Computed values

[DD-r2SCAN] monoclinic HfO2, substitutional Au impurity at the Hf site, net spin moment: 1 μB for charge 0, 0 μB for charge -1 (remark: one charge is never the lowest (negative U); such values missed their lab check): PL FWHM (0 K, electron capture, initial charge 0) = 0.57 eV
[HISS] Si, lattice vacancy adjacent to a substitutional B atom, net spin moment: 0 μB for charge +1, 1 μB for charge 0 (remark: such values missed their lab check): full width at half maximum of the emission band at 0 K for hole capture at charge 0 = 0.09 eV
[DD-r2SCAN] beta-Si3N4 (No. 176), Rh interstitial defect, net spin moment: 0 μB for charge -1, 1 μB for charge -2 (remark: one charge is never the lowest (negative U); such values missed their lab check): full width at half maximum of the emission band at 0 K for hole capture at charge -2 = 0.53 eV
[HSE06 hybrid DFT] 4H-SiC, substitutional Re impurity at the Si site, k configuration on the Si sublattice, M(q = +2) = 1 μ_B, M(q = +1) = 2 μ_B (remark: such values missed their lab check): PL FWHM (0 K, electron capture, initial charge +2) = 0.41 eV
[DD-r2SCAN] GaN, missing N atom adjacent to a substitutional Ca impurity at the Ga site, net spin moment: 0 μB for charge +2, 1 μB for charge +1 (remark: such values missed their lab check): PL FWHM (0 K, electron capture, initial charge +2) = 0.40 eV
[DD-r2SCAN] β-Ga2O3 (C2/m), interstitial Ga, net spin 0 μB at charge +3 and 1 μB at charge +2 (remark: one charge is never the lowest (negative U); the host also self-traps holes; such values missed their lab check): full width at half maximum of the emission band at 0 K for hole capture at charge +2 = 0.64 eV
[HISS] monoclinic ZrO2 (P21/c), Te on O's site, on the O site with 4 Zr neighbours at a mean 2.21 Å, net spin 1 μB at charge +3 and 0 μB at charge +2, in a metastable form at charge +2 (remark: it has rearranged away from the named sites; one charge is never the lowest (negative U); such values missed their lab check): PL FWHM (0 K, electron capture, initial charge +3) = 0.57 eV
[HISS] InGaZnO4 (No. 10), missing O atom adjacent to a missing O atom, no cation disorder, O site with first shell of 3 In + 1 Zn at mean distance 2.12 Å and O site with first shell of 3 In + 1 Zn at mean distance 2.12 Å, net spin moment 1 μB in charge state +1 and 0 μB in charge state 0, charge state 0 being a metastable configuration (remark: one charge is never the lowest (negative U); such values missed their lab check): full width at half maximum of the emission band at 0 K for hole capture at charge 0 = 0.41 eV
[r2SCAN meta-GGA] alpha-quartz SiO2, substitutional Au impurity at the Si site, net spin moment: 1 μB for charge 0, 0 μB for charge -1 (remark: such values missed their lab check): PL FWHM (0 K, electron capture, initial charge 0) = 0.57 eV, full width at half maximum of the emission band at 0 K for hole capture at charge -1 = 0.52 eV
[HISS] wurtzite AlN (P63mc), vacancy of Al, net spin 1 μB at charge -2 and 0 μB at charge -3, in a metastable form at charge -2 (remark: such values missed their lab check): PL FWHM (0 K, electron capture, initial charge -2) = 0.60 eV, full width at half maximum of the emission band at 0 K for hole capture at charge -3 = 0.58 eV
[DD-r2SCAN] zinc-blende Si0.5Ge0.5, missing Si atom adjacent to a substitutional C impurity at the Si site, ordered alloy, total magnetic moment 0 μB for q = 0 and 1 μB for q = -1 (remark: the same atoms are lower as another defect; the spin is unsure; a lower electronic state was found; such values missed their lab check): PL FWHM (0 K, electron capture, initial charge 0) = 0.05 eV, full width at half maximum of the emission band at 0 K for hole capture at charge -1 = 0.09 eV
[HSE06 hybrid DFT] sapphire (Al2O3), substitutional P impurity at the O site, total spin moment of 0 μB in the +3 charge state and 1 μB in the +2 charge state, with a metastable structure in the +2 charge state (remark: it has rearranged away from the named sites; one charge is never the lowest (negative U); such values missed their lab check): PL FWHM (0 K, electron capture, initial charge +3) = 0.54 eV, full width at half maximum of the emission band at 0 K for hole capture at charge +2 = 0.57 eV
[HISS] HfZrO4 (Pc), Mg on Hf's site, net spin 1 μB at charge -1 and 0 μB at charge -2 (remark: one charge is never the lowest (negative U); such values missed their lab check): PL FWHM (0 K, electron capture, initial charge -1) = 0.60 eV
[HSE06 hybrid DFT] InP, missing P atom, net spin moment: 0 μB for charge +3, 1 μB for charge +2 (remark: one charge is never the lowest (negative U); such values missed their lab check): PL FWHM (0 K, electron capture, initial charge +3) = 0.15 eV